Relaxed structures from a DFT study of Pd on Al's site in InAl3P4 (P-43m)

They can include metastable forms and reference structures, such as a clean host or a free molecule. Learned potentials proposed many of the starting structures, and made any amorphous part.

A periodic cell (Al35In12P48Pd, atomic moments summing to 0.6 μB), relaxed in r2SCAN with forces of up to 0.16 eV/Å left:
96
Lattice="5.5794 11.1589 5.5794 5.5794 5.5794 -11.1589 -5.5794 11.1589 -5.5794" pbc="T T T"
P 1.496 18.325 -15.214
Al 2.788 11.175 -13.947
Al 0 13.993 -13.944
Al 2.802 16.793 -13.918
P 4.123 12.611 -12.591
P 1.453 15.327 -12.608
P 1.598 20.758 -12.598
In -0.018 11.193 -11.17
Al 2.781 13.968 -11.159
In -0.025 16.829 -11.206
In 5.583 5.693 -11.086
In 5.546 11.11 -11.115
Al 2.877 19.502 -11.1
P 4.001 9.636 -9.748
P 1.44 12.637 -9.706
P 7.04 12.576 -9.689
P -1.456 15.33 -9.728
P 4.138 15.276 -9.701
P 1.466 18.197 -9.695
P 4.154 20.891 -9.678
P 7.04 23.808 -9.689
Al 2.773 5.632 -8.382
Pd 5.588 8.53 -8.369
Al 2.753 11.137 -8.391
Al -2.802 11.181 -8.366
Al 5.586 13.926 -8.369
Al -0.009 13.986 -8.383
Al 2.795 16.729 -8.375
Al 8.376 16.734 -8.358
Al 0.006 19.534 -8.374
Al 5.579 19.532 -8.373
Al 2.787 22.332 -8.37
P 4.092 7.134 -7.074
P 4.127 12.575 -7.057
P 6.995 20.894 -7.066
P 1.416 9.721 -7.035
P -1.463 12.643 -7.043
P 1.468 15.28 -7.035
P 7.03 15.278 -7.036
P 4.11 18.206 -7.046
P 9.69 18.216 -7.035
P 1.45 20.879 -7.039
P 4.109 23.812 -7.047
Al 2.782 2.823 -5.585
Al -2.796 8.407 -5.564
Al 2.753 8.392 -5.583
In 5.605 11.079 -5.65
In -0.016 11.186 -5.574
Al 2.802 13.927 -5.592
Al -2.761 14.002 -5.577
Al 8.377 13.965 -5.578
In 5.557 16.736 -5.597
In 0.037 16.771 -5.586
Al 2.788 19.548 -5.584
Al 8.281 19.532 -5.629
P 7.03 12.592 -4.164
P 1.435 7.045 -4.12
P -1.462 9.736 -4.108
P 4.131 9.701 -4.138
P 1.471 12.613 -4.122
P -1.399 15.304 -4.129
P 4.115 15.278 -4.133
P 9.699 15.326 -4.12
P 1.468 18.229 -4.105
P 6.987 18.205 -4.138
P 4.109 20.891 -4.131
Al -0.003 2.803 -2.783
Al 2.783 5.593 -2.793
Al -0.01 8.38 -2.773
Al 2.803 11.151 -2.794
Al 5.581 13.944 -2.815
Al 0.032 13.958 -2.782
Al -2.747 16.712 -2.787
Al 2.792 16.744 -2.788
Al 5.551 19.544 -2.795
Al 0.006 19.563 -2.767
P 1.451 4.143 -1.453
P 4.13 7.041 -1.459
P 4.126 12.625 -1.465
P 7.027 15.301 -1.478
P -1.448 18.212 -1.451
P 4.102 18.218 -1.45
P 1.477 9.69 -1.449
P -1.397 12.617 -1.433
P 1.467 15.3 -1.441
P 1.439 20.925 -1.412
Al 2.794 8.347 0.014
In 0.039 11.146 0.018
In 5.576 11.174 0.002
Al 2.8 13.957 0.006
In 5.569 16.75 -0.011
In 0.013 16.767 0.01
P 4.125 9.707 1.458
P 1.476 12.622 1.468
P 7.032 12.639 1.452
P 4.125 15.298 1.459

A periodic cell (Al35In12P48Pd, charge +2, atomic moments summing to 0.6 μB), relaxed in r2SCAN:
96
Lattice="5.5794 11.1589 5.5794 5.5794 5.5794 -11.1589 -5.5794 11.1589 -5.5794" pbc="T T T"
P 1.501 18.246 -15.222
Al 2.791 11.149 -13.941
Al -0.006 13.951 -13.945
Al 2.828 16.732 -13.899
P 4.124 12.589 -12.584
P 1.452 15.284 -12.61
P 4.125 23.767 -12.606
In 0.006 16.787 -11.195
In 5.559 5.632 -11.117
In 5.593 11.135 -11.122
Al 2.791 13.953 -11.147
Al 2.842 19.488 -11.138
P 1.448 12.617 -9.704
P 7.04 12.607 -9.692
P -1.464 15.31 -9.731
P 4.133 15.282 -9.705
P 1.459 18.194 -9.705
P 4.133 20.868 -9.699
P 7.037 23.776 -9.682
P 4.077 9.636 -9.646
Pd 5.579 8.37 -8.367
Al -2.806 11.175 -8.366
Al -0.001 13.978 -8.377
Al 5.585 13.952 -8.37
Al 2.794 16.73 -8.372
Al 0.008 19.528 -8.369
Al 5.579 19.522 -8.367
Al 2.782 22.306 -8.372
Al 2.749 11.175 -8.333
P 4.078 7.085 -7.09
P 7.087 9.626 -7.08
P 1.417 9.713 -7.033
P -1.465 12.63 -7.039
P 4.13 12.608 -7.045
P 1.462 15.279 -7.035
P 7.032 15.286 -7.034
P 4.107 18.204 -7.046
P 9.696 18.206 -7.03
P 1.447 20.864 -7.033
P 7.02 20.874 -7.031
P 4.11 23.779 -7.047
Al -2.802 8.376 -5.558
Al 2.754 8.419 -5.575
In 5.575 11.124 -5.624
In -0.015 11.187 -5.564
Al 2.794 13.946 -5.579
Al 8.364 13.947 -5.592
Al -2.756 14.004 -5.586
In 5.55 16.733 -5.603
In 0.029 16.767 -5.588
Al 2.782 19.536 -5.58
Al 8.317 19.498 -5.594
In 5.56 22.329 -5.579
P 7.037 12.588 -4.153
P 1.45 7.031 -4.137
P -1.449 9.702 -4.117
P 4.135 9.696 -4.134
P 1.472 12.613 -4.123
P -1.411 15.287 -4.128
P 4.117 15.284 -4.127
P 9.698 15.287 -4.123
P 1.462 18.214 -4.105
P 6.99 18.198 -4.13
P 4.103 20.879 -4.122
Al 2.793 5.597 -2.795
Al 0.008 8.367 -2.77
Al 2.803 11.16 -2.791
Al 0.033 13.95 -2.781
Al 5.57 13.937 -2.816
Al -2.749 16.741 -2.827
Al 2.787 16.741 -2.785
Al 8.321 16.733 -2.838
Al -0.003 19.544 -2.776
Al 5.542 19.537 -2.791
P 1.451 4.128 -1.454
P 4.127 7.038 -1.46
P 1.474 9.697 -1.457
P 4.126 12.621 -1.459
P 7.02 15.281 -1.465
P -1.411 12.607 -1.446
P 1.469 15.286 -1.446
P 4.102 18.21 -1.449
P 1.447 20.894 -1.417
Al 2.8 8.366 -0.001
In 0.035 11.147 0.019
In 5.577 11.166 0
Al 2.795 13.947 0.005
Al 8.362 13.953 -0.013
In 0.012 16.741 0.007
In 5.56 16.743 -0.011
P 4.128 9.7 1.458
P 1.472 12.617 1.471
P 7.03 12.63 1.456
P 4.126 15.285 1.457
Al 2.794 11.15 2.791
Al 5.574 13.953 2.787

A periodic cell (Al17In6P24Pd, charge +2, net moment 1 μB), relaxed in HSE06:
48
Lattice="-5.5794 -5.5794 5.5794 -5.5794 5.5794 5.5794 -5.5794 0 -11.1589" pbc="T T T"
P -7.058 -1.437 -9.674
P -7.134 1.544 -7.079
P -9.729 -1.441 -7.007
Al -8.318 -2.715 -5.598
In -5.53 0.081 -5.646
In -11.225 -5.495 -5.496
In -11.183 -0.043 -5.519
Al -8.438 2.864 -5.54
P -6.988 -1.397 -4.169
P -9.736 1.456 -4.124
P -9.631 -4.024 -4.045
P -12.696 -1.524 -4.01
Al -8.324 0.044 -2.861
Pd -11.171 -2.803 -2.772
Al -2.798 0 -2.781
Al -11.17 2.81 -2.78
Al -14.011 0.041 -2.701
P -9.638 -1.529 -1.55
P -6.977 -4.109 -1.461
P -4.122 -1.458 -1.454
P -7.047 1.462 -1.461
P -9.698 4.14 -1.467
P -12.605 1.459 -1.436
Al -8.317 -2.845 0.015
In -11.155 -0.045 -0.048
In -5.601 -0.012 -0.016
Al -8.37 2.797 -0.001
P -9.692 1.418 1.417
P -9.702 -4.103 1.46
P -12.609 -1.439 1.45
P -7.05 -1.45 1.454
P -4.198 1.47 1.479
P -7.051 4.124 1.472
Al -11.125 2.798 2.75
Al -11.159 -2.785 2.799
Al -5.599 -2.783 2.798
Al -13.893 0.005 2.847
Al -8.378 -0.01 2.799
Al -2.862 0.004 2.752
Al -5.632 2.8 2.847
P -7.056 -4.101 4.139
P -9.707 -1.453 4.14
P -7.064 1.42 4.18
P -4.192 4.183 4.19
Al -8.437 -2.841 5.585
In -11.151 -0.012 5.61
Al -8.387 2.795 5.601
P -9.711 1.462 7.061

A periodic cell (Al17In6P24Pd, net moment 1 μB), relaxed in HSE06:
48
Lattice="-5.5794 -5.5794 5.5794 -5.5794 5.5794 5.5794 -5.5794 0 -11.1589" pbc="T T T"
P -7.035 -1.401 -9.67
P -9.69 -1.442 -7.021
P -7.169 1.59 -6.999
P -9.76 4.163 -6.976
In -5.58 0.111 -5.653
Al -8.26 -2.762 -5.647
In -11.156 -5.47 -5.502
In -11.19 -0.094 -5.506
Al -8.472 2.821 -5.5
P -9.567 -3.994 -4.153
P -6.975 -1.415 -4.173
P -12.667 -1.585 -4.066
P -9.748 1.413 -4.084
Pd -11.159 -2.933 -2.787
Al -13.957 -0.044 -2.765
Al -8.359 -0.043 -2.806
Al -2.787 -0.001 -2.786
Al -11.157 2.808 -2.785
Al -5.592 2.785 -2.804
P -9.65 -1.584 -1.501
P -12.568 1.415 -1.488
P -7.057 1.45 -1.472
P -9.7 4.182 -1.482
P -6.978 -4.112 -1.448
P -4.109 -1.463 -1.448
In -11.122 -0.09 -0.067
Al -8.314 -2.808 0.019
In -5.596 -0.005 -0.015
Al -8.386 2.806 -0.023
P -9.699 1.425 1.415
P -9.688 -4.113 1.455
P -7.018 -1.451 1.476
P -12.62 -1.44 1.452
P -4.178 1.466 1.459
P -7.044 4.118 1.455
Al -5.566 -2.789 2.811
Al -8.37 0.003 2.796
Al -13.907 0.059 2.784
Al -2.825 0.058 2.802
Al -11.127 2.796 2.759
Al -5.608 2.797 2.83
P -7.047 -4.111 4.132
P -9.719 -1.458 4.113
P -7.033 1.423 4.174
Al -8.421 -2.81 5.571
In -11.134 -0.003 5.6
Al -8.35 2.803 5.612
P -9.679 1.452 7.064

A periodic cell (Al17In6P24Pd, charge -1, net moment 2 μB), relaxed in HSE06:
48
Lattice="-5.5794 -5.5794 5.5794 -5.5794 5.5794 5.5794 -5.5794 0 -11.1589" pbc="T T T"
P -7.045 -1.431 -9.683
P -7.128 1.488 -7.057
P -9.72 -1.478 -6.998
In -5.603 0.063 -5.653
Al -8.327 -2.809 -5.575
Al -8.414 2.77 -5.581
In -11.138 -5.516 -5.507
In -11.2 -0.068 -5.508
P -9.614 -4.092 -4.098
P -6.994 -1.437 -4.149
P -9.726 1.437 -4.109
Pd -11.162 -2.825 -2.791
Al -8.343 -0.004 -2.798
Al -2.792 0.007 -2.79
Al -11.16 2.791 -2.789
P -7.006 -4.129 -1.461
P -9.628 -1.496 -1.513
P -4.121 -1.456 -1.453
P -12.597 1.439 -1.471
P -7.022 1.476 -1.471
P -9.696 4.149 -1.475
In -11.12 -0.068 -0.077
Al -8.343 -2.777 -0.02
In -5.595 0 -0.004
Al -8.379 2.798 -0.016
P -9.687 -4.127 1.426
P -12.598 -1.477 1.418
P -9.71 1.439 1.425
P -7.033 -1.454 1.472
P -4.155 1.451 1.464
P -7.041 4.126 1.452
Al -11.145 -2.792 2.755
Al -5.598 -2.79 2.823
Al -13.905 0 2.755
Al -8.372 0.013 2.79
Al -2.834 0.001 2.825
Al -11.146 2.79 2.77
Al -5.597 2.792 2.81
P -9.709 -1.458 4.107
P -7.055 -4.126 4.154
P -7.033 1.44 4.153
P -4.167 4.142 4.151
Al -8.397 -2.777 5.602
In -11.142 0 5.582
Al -8.363 2.799 5.597
P -7.114 -1.491 7.091
P -9.72 1.478 7.052
Al -8.4 -0.003 8.377

A periodic cell (Al17In6P24Pd, charge -2, net moment 1 μB), relaxed in HSE06:
48
Lattice="-5.5794 -5.5794 5.5794 -5.5794 5.5794 5.5794 -5.5794 0 -11.1589" pbc="T T T"
P -7.021 -1.421 -9.696
Al -8.349 0.045 -8.319
P -9.673 -1.471 -7.027
P -7.082 1.525 -7.014
Al -8.308 -2.845 -5.61
In -5.634 0.045 -5.632
Al -8.413 2.735 -5.563
In -11.087 -5.534 -5.547
In -11.19 -0.084 -5.543
P -9.642 -4.053 -4.161
P -7.011 -1.469 -4.132
P -9.729 1.401 -4.093
Pd -11.154 -2.808 -2.799
Al -8.387 -0.072 -2.751
Al -2.782 -0.002 -2.797
Al -11.151 2.78 -2.799
Al -5.591 2.782 -2.838
P -7.028 -4.129 -1.451
P -4.112 -1.461 -1.451
P -12.572 1.403 -1.504
P -7.035 1.457 -1.479
P -9.701 4.158 -1.479
P -9.643 -1.547 -1.43
In -11.111 -0.084 -0.056
Al -8.334 -2.769 0.028
In -5.586 0.004 -0.006
Al -8.384 2.796 -0.029
P -9.695 -4.147 1.438
P -12.629 -1.469 1.432
P -9.711 1.453 1.437
P -4.118 1.451 1.437
P -7.033 4.119 1.435
P -6.994 -1.454 1.497
Al -13.955 0.046 2.722
Al -5.553 -2.798 2.822
Al -8.362 0.021 2.782
Al -11.156 2.783 2.787
Al -5.57 2.783 2.778
P -7.028 -4.146 4.127
P -9.728 -1.454 4.068
P -7.014 1.453 4.127
P -4.132 4.108 4.115
Al -8.389 -2.77 5.537
In -11.138 0.003 5.568
Al -8.34 2.796 5.594
P -7.08 -1.545 6.992
P -9.688 1.455 7.042
Al -8.336 -0.071 8.315

A periodic cell (Al17In6P24Pd, charge -3), relaxed in HSE06:
48
Lattice="-5.5794 -5.5794 5.5794 -5.5794 5.5794 5.5794 -5.5794 0 -11.1589" pbc="T T T"
P -7.025 -1.441 -9.701
Al -8.356 0 -8.294
P -7.04 1.457 -7.07
P -9.704 -1.498 -7.006
In -5.659 0.009 -5.625
Al -8.353 2.697 -5.627
Al -8.371 -2.881 -5.548
In -11.194 -0.058 -5.536
P -9.683 -4.122 -4.105
P -7.038 -1.486 -4.104
P -9.707 1.429 -4.114
Pd -11.154 -2.806 -2.8
Al -5.593 -2.796 -2.779
Al -2.782 0.009 -2.8
Al -11.149 2.768 -2.799
Al -8.383 -0.032 -2.739
P -7.051 -4.139 -1.463
P -9.674 -1.485 -1.483
P -4.118 -1.451 -1.452
P -12.594 1.436 -1.483
P -7.006 1.483 -1.467
P -9.7 4.141 -1.47
In -11.105 -0.058 -0.069
Al -8.382 -2.731 -0.031
In -16.644 0.009 0.03
In -5.583 0.009 0.008
Al -8.382 2.797 -0.019
P -9.689 -4.149 1.413
P -12.595 -1.497 1.405
P -4.098 1.444 1.446
P -7.024 4.128 1.434
P -7.02 -1.456 1.487
P -9.717 1.47 1.455
Al -11.14 -2.795 2.734
Al -13.949 -0.005 2.694
Al -5.584 -2.796 2.828
Al -8.366 0.029 2.785
Al -5.553 2.785 2.767
P -7.033 -4.151 4.148
P -9.706 -1.461 4.084
P -7.01 1.472 4.108
P -4.105 4.096 4.09
Al -8.336 -2.734 5.596
In -11.141 0.012 5.554
Al -8.344 2.797 5.585
P -7.045 -1.481 7.043
P -9.715 1.479 7.035
Al -8.334 -0.033 8.305

A periodic cell (Al17In6P24Pd, charge +3), relaxed in HSE06:
48
Lattice="-5.5794 -5.5794 5.5794 -5.5794 5.5794 5.5794 -5.5794 0 -11.1589" pbc="T T T"
P -7.054 -1.449 -9.681
P -7.099 1.533 -7.086
P -9.751 4.175 -6.98
Al -8.339 -2.702 -5.598
In -5.518 0.056 -5.618
In -11.171 -0.016 -5.547
Al -8.419 2.874 -5.541
P -7.011 -1.405 -4.155
P -9.73 1.463 -4.132
P -9.674 -4.025 -4.031
P -12.672 -1.527 -4.024
Al -8.328 0.056 -2.862
Pd -11.172 -2.78 -2.763
Al -2.799 -0.005 -2.784
Al -11.17 2.807 -2.779
Al -5.582 2.797 -2.771
Al -14.004 0.046 -2.699
P -6.993 -4.102 -1.463
P -9.654 -1.529 -1.538
P -4.122 -1.457 -1.456
P -7.048 1.463 -1.452
P -9.704 4.127 -1.457
P -12.614 1.467 -1.427
Al -8.318 -2.855 0.038
In -11.168 -0.017 -0.02
In -5.595 -0.019 -0.021
Al -8.366 2.794 0.009
In -0.08 0.059 0.054
P -9.687 1.424 1.428
P -9.709 -4.105 1.473
P -12.609 -1.434 1.46
P -7.047 -1.445 1.455
P -4.184 1.479 1.478
P -7.049 4.125 1.473
Al -2.85 -0.007 2.733
Al -5.593 -2.787 2.787
Al -8.375 -0.009 2.798
Al -11.131 2.798 2.751
Al -5.626 2.801 2.844
Al -13.91 -0.007 2.866
P -7.05 -4.104 4.125
P -9.705 -1.445 4.137
P -4.154 -1.437 4.142
P -7.067 1.428 4.17
Al -8.433 -2.85 5.561
In -11.157 -0.018 5.611
Al -8.39 2.79 5.592
P -9.708 1.456 7.05

A periodic cell (Al17In6P24Pd, charge -1), relaxed in HSE06:
48
Lattice="-5.5794 -5.5794 5.5794 -5.5794 5.5794 5.5794 -5.5794 0 -11.1589" pbc="T T T"
P -7.023 -1.392 -9.679
Al -8.348 0.108 -8.34
P -9.646 -1.429 -7.041
P -7.11 1.626 -6.974
Al -8.266 -2.799 -5.657
In -5.616 0.101 -5.632
In -11.124 -5.478 -5.53
In -11.194 -0.112 -5.536
Al -8.474 2.782 -5.501
P -9.631 -3.953 -4.184
P -6.993 -1.443 -4.157
P -9.756 1.379 -4.072
Pd -11.162 -2.804 -2.79
Al -8.401 -0.106 -2.763
Al -2.791 -0.013 -2.789
Al -11.16 2.795 -2.79
Al -5.636 2.787 -2.822
P -12.564 1.381 -1.51
P -7.078 1.435 -1.478
P -9.716 4.188 -1.481
P -7.007 -4.111 -1.433
P -9.638 -1.625 -1.397
P -4.118 -1.465 -1.44
In -11.125 -0.111 -0.047
In -5.603 0 -0.008
Al -8.399 2.806 -0.032
Al -8.301 -2.801 0.084
P -9.714 1.438 1.421
P -4.154 1.469 1.435
P -7.045 4.115 1.441
P -9.705 -4.129 1.477
P -12.673 -1.428 1.463
P -6.988 -1.449 1.516
Al -5.528 -2.79 2.822
Al -8.371 0.019 2.79
Al -13.97 0.109 2.76
Al -11.146 2.79 2.776
Al -5.597 2.789 2.804
P -7.037 -4.128 4.104
P -9.754 -1.451 4.064
P -7.028 1.438 4.159
P -4.169 4.135 4.157
Al -8.441 -2.801 5.497
In -11.137 -0.001 5.587
Al -8.343 2.806 5.613
P -7.105 -1.623 6.976
P -9.665 1.436 7.059
Al -8.342 -0.105 8.341

A periodic cell (Al17In6P24Pd, charge +1, net moment 2 μB), relaxed in HSE06:
48
Lattice="-5.5794 -5.5794 5.5794 -5.5794 5.5794 5.5794 -5.5794 0 -11.1589" pbc="T T T"
P -7.034 -1.435 -9.692
P -9.682 -1.429 -7.047
P -7.078 1.552 -7.011
Al -8.314 -2.747 -5.632
In -11.161 -0.046 -5.565
In -5.554 0.048 -5.608
Al -8.427 2.836 -5.525
P -7.008 -1.437 -4.153
P -9.671 -4.026 -4.144
P -9.729 1.427 -4.113
Pd -11.163 -2.795 -2.785
Al -13.951 -0.027 -2.76
Al -8.37 -0.027 -2.82
Al -2.791 -0.016 -2.79
Al -11.16 2.797 -2.79
Al -5.604 2.785 -2.789
P -4.118 -1.467 -1.451
P -12.593 1.43 -1.467
P -7.062 1.435 -1.468
P -9.705 4.143 -1.469
P -7.004 -4.116 -1.448
P -9.671 -1.547 -1.443
Al -8.322 -2.835 0.048
In -11.159 -0.042 -0.015
In -5.592 -0.012 -0.015
Al -8.376 2.789 -0.013
P -9.698 1.432 1.432
P -4.158 1.463 1.45
P -9.706 -4.123 1.474
P -7.021 -1.457 1.469
P -12.637 -1.429 1.472
P -7.043 4.115 1.451
Al -5.556 -2.792 2.789
Al -13.95 0.048 2.818
Al -8.37 -0.008 2.789
Al -2.79 0.047 2.759
Al -11.139 2.788 2.772
Al -5.605 2.787 2.807
P -7.035 -4.12 4.104
P -9.718 -1.459 4.108
P -7.043 1.429 4.149
P -4.155 4.14 4.151
Al -8.419 -2.837 5.532
In -5.605 -5.532 5.601
In -11.147 -0.012 5.59
Al -8.365 2.788 5.594
P -7.073 -1.55 7.028
P -9.68 1.435 7.048

A periodic cell (Al17In6P24Pd, charge +1), relaxed in HSE06:
48
Lattice="-5.5794 -5.5794 5.5794 -5.5794 5.5794 5.5794 -5.5794 0 -11.1589" pbc="T T T"
P -7.058 -1.424 -9.67
P -7.169 1.554 -7.094
P -9.721 -1.463 -6.991
In -5.539 0.113 -5.699
Al -8.279 -2.748 -5.6
Al -8.463 2.832 -5.555
In -11.2 -5.464 -5.463
In -11.199 -0.096 -5.487
P -6.947 -1.391 -4.2
P -9.576 -4.023 -4.055
P -9.743 1.431 -4.123
P -12.724 -1.544 -3.995
Al -8.308 0.016 -2.869
Pd -11.163 -2.841 -2.788
Al -2.789 0.001 -2.79
Al -11.162 2.805 -2.79
Al -14.015 0.018 -2.712
P -9.598 -1.553 -1.585
P -6.947 -4.132 -1.472
P -4.113 -1.465 -1.466
P -12.581 1.434 -1.455
P -7.039 1.455 -1.482
P -9.682 4.152 -1.49
In -11.121 -0.096 -0.098
Al -8.294 -2.84 -0.022
In -5.604 -0.022 -0.029
Al -8.369 2.794 -0.019
P -9.682 -4.106 1.427
P -12.598 -1.461 1.413
P -7.036 -1.465 1.449
P -9.685 1.397 1.392
P -4.213 1.447 1.472
P -7.045 4.116 1.465
Al -11.109 2.788 2.729
Al -11.15 -2.797 2.77
Al -5.595 -2.794 2.808
Al -13.86 0.002 2.803
Al -8.372 -0.021 2.79
Al -2.878 0.003 2.778
Al -5.633 2.788 2.85
P -9.705 -1.47 4.127
P -7.06 -4.103 4.154
P -7.058 1.398 4.187
P -4.216 4.187 4.2
Al -8.445 -2.835 5.604
In -11.132 -0.022 5.604
Al -8.372 2.794 5.6
P -9.705 1.459 7.062

A periodic cell (Al17In6P24Pd, net moment 3 μB), relaxed in HSE06:
48
Lattice="-5.5794 -5.5794 5.5794 -5.5794 5.5794 5.5794 -5.5794 0 -11.1589" pbc="T T T"
P -7.032 -1.452 -9.699
P -9.706 -1.45 -7.026
P -7.052 1.453 -7.026
In -11.158 -5.57 -5.568
Al -8.368 -2.781 -5.575
In -11.16 -0.007 -5.565
In -5.573 0.007 -5.584
Al -8.368 2.798 -5.572
P -9.69 -4.119 -4.116
P -7.033 -1.451 -4.121
P -9.705 1.457 -4.123
Pd -11.161 -2.792 -2.78
Al -5.577 -2.786 -2.788
Al -13.949 0.01 -2.775
Al -8.364 0.011 -2.797
Al -2.788 0.001 -2.786
Al -11.158 2.789 -2.786
P -7.027 -4.123 -1.451
P -9.683 -1.455 -1.459
P -7.03 1.461 -1.454
P -9.702 4.126 -1.452
P -15.281 -1.452 -1.449
P -4.12 -1.456 -1.449
P -12.611 1.46 -1.447
Al -8.363 -2.794 0.003
In -11.153 -0.006 -0.01
In -5.581 -0.002 0.003
Al -8.369 2.79 0.001
P -9.698 -4.123 1.458
P -7.035 -1.456 1.464
P -12.607 -1.448 1.457
P -9.702 1.455 1.458
P -4.128 1.457 1.46
P -7.034 4.125 1.457
Al -11.155 -2.788 2.787
Al -5.58 -2.788 2.801
Al -13.945 0.004 2.8
Al -8.366 0.004 2.794
Al -2.791 0.002 2.787
Al -5.58 2.794 2.795
P -7.037 -4.123 4.131
P -9.698 -1.457 4.122
P -7.033 1.456 4.13
Al -8.37 -2.793 5.586
In -11.151 -0.003 5.582
Al -8.366 2.79 5.588
P -7.049 -1.453 7.046
P -9.706 1.46 7.042

A periodic cell (Al17In6P24Pd, charge +2, net moment 1 μB), relaxed in DD-RSH-CAM:
48
Lattice="-5.5794 -5.5794 5.5794 -5.5794 5.5794 5.5794 -5.5794 0 -11.1589" pbc="T T T"
P -7.06 -1.439 -9.672
P -7.142 1.551 -7.084
P -9.726 -1.442 -7.01
In -5.532 0.086 -5.652
Al -8.317 -2.714 -5.598
In -11.222 -5.491 -5.491
In -11.184 -0.049 -5.514
Al -8.439 2.865 -5.54
P -6.988 -1.397 -4.168
P -9.735 1.458 -4.122
P -9.624 -4.019 -4.041
P -12.703 -1.529 -4.004
Al -8.324 0.044 -2.862
Pd -11.171 -2.804 -2.772
Al -2.798 -0.001 -2.781
Al -11.17 2.81 -2.78
Al -14.012 0.041 -2.7
P -9.631 -1.534 -1.557
P -6.979 -4.107 -1.462
P -4.12 -1.461 -1.457
P -7.05 1.465 -1.464
P -9.696 4.137 -1.468
P -12.607 1.462 -1.437
In -11.154 -0.05 -0.052
Al -8.317 -2.845 0.015
In -5.602 -0.012 -0.017
Al -8.37 2.797 -0.001
P -9.691 1.418 1.418
P -9.7 -4.103 1.462
P -7.052 -1.452 1.457
P -12.611 -1.44 1.453
P -4.197 1.473 1.481
P -7.053 4.122 1.475
Al -11.125 2.798 2.748
Al -11.159 -2.785 2.798
Al -5.599 -2.783 2.799
Al -13.894 0.005 2.848
Al -8.378 -0.01 2.799
Al -2.862 0.004 2.751
Al -5.632 2.8 2.849
P -7.058 -4.1 4.137
P -9.704 -1.456 4.137
P -7.065 1.421 4.18
P -4.192 4.183 4.189
Al -8.437 -2.841 5.585
In -11.15 -0.012 5.61
Al -8.386 2.795 5.601
P -9.709 1.465 7.064

A periodic cell (Al17In6P24Pd, net moment 1 μB), relaxed in DD-RSH-CAM with forces of up to 0.10 eV/Å left:
48
Lattice="-5.5794 -5.5794 5.5794 -5.5794 5.5794 5.5794 -5.5794 0 -11.1589" pbc="T T T"
P -7.038 -1.401 -9.668
P -9.686 -1.445 -7.025
P -7.178 1.593 -6.996
Al -8.255 -2.76 -5.65
In -5.579 0.113 -5.656
In -11.155 -5.467 -5.5
In -11.188 -0.096 -5.506
Al -8.477 2.823 -5.496
P -9.558 -3.991 -4.155
P -6.975 -1.414 -4.172
P -12.668 -1.587 -4.062
P -9.747 1.414 -4.08
Pd -11.16 -2.943 -2.786
Al -13.957 -0.044 -2.765
Al -8.359 -0.044 -2.805
Al -2.787 -0.002 -2.785
Al -11.157 2.809 -2.785
Al -5.592 2.785 -2.804
P -9.65 -1.587 -1.506
P -4.106 -1.467 -1.451
P -12.568 1.416 -1.492
P -7.059 1.453 -1.474
P -9.697 4.18 -1.485
P -6.98 -4.11 -1.449
In -11.122 -0.092 -0.068
Al -8.315 -2.806 0.018
In -5.597 -0.006 -0.016
Al -8.387 2.806 -0.023
P -9.698 1.426 1.416
P -9.685 -4.112 1.457
P -7.021 -1.453 1.478
P -12.623 -1.442 1.455
P -4.177 1.468 1.46
P -7.046 4.116 1.458
Al -5.566 -2.789 2.811
Al -8.37 0.004 2.797
Al -13.906 0.06 2.784
Al -2.826 0.059 2.803
Al -11.127 2.796 2.758
Al -5.609 2.797 2.83
P -7.049 -4.109 4.131
P -9.716 -1.461 4.11
P -7.035 1.424 4.174
P -4.181 4.162 4.181
Al -8.421 -2.809 5.572
In -11.133 -0.004 5.6
Al -8.35 2.803 5.612
P -9.678 1.455 7.067

A periodic cell (Al17In6P24Pd, charge -1, net moment 2 μB), relaxed in DD-RSH-CAM:
48
Lattice="-5.5794 -5.5794 5.5794 -5.5794 5.5794 5.5794 -5.5794 0 -11.1589" pbc="T T T"
P -7.047 -1.432 -9.681
P -7.138 1.487 -7.055
P -9.718 -1.483 -6.999
In -5.604 0.062 -5.654
Al -8.322 -2.81 -5.578
Al -8.419 2.769 -5.578
In -11.136 -5.517 -5.508
In -11.2 -0.068 -5.509
P -9.604 -4.093 -4.101
P -6.995 -1.438 -4.147
P -9.726 1.437 -4.105
Pd -11.162 -2.828 -2.792
Al -8.34 -0.002 -2.796
Al -2.792 0.007 -2.789
Al -11.16 2.792 -2.789
P -7.009 -4.128 -1.462
P -9.622 -1.495 -1.513
P -4.119 -1.459 -1.456
P -12.597 1.44 -1.475
P -7.023 1.48 -1.472
P -9.692 4.147 -1.477
In -11.118 -0.067 -0.077
Al -8.341 -2.775 -0.019
In -5.595 -0.001 -0.005
Al -8.379 2.799 -0.016
P -9.684 -4.125 1.426
P -12.599 -1.48 1.418
P -9.709 1.442 1.427
P -7.034 -1.454 1.476
P -4.153 1.453 1.465
P -7.043 4.124 1.455
Al -11.144 -2.793 2.754
Al -5.6 -2.79 2.825
Al -13.901 -0.002 2.754
Al -8.372 0.015 2.79
Al -2.837 -0.002 2.826
Al -11.147 2.79 2.771
Al -5.596 2.792 2.809
P -9.707 -1.459 4.103
P -4.166 4.14 4.148
P -7.058 -4.124 4.154
P -7.034 1.443 4.152
Al -8.4 -2.775 5.6
In -11.142 -0.001 5.582
Al -8.363 2.799 5.597
P -7.12 -1.489 7.091
P -9.72 1.482 7.053
Al -8.403 -0.001 8.376
